Computed values

* PaK2F7 in C2/c: r2SCAN+rVV10 heat of formation -3.80 eV per atom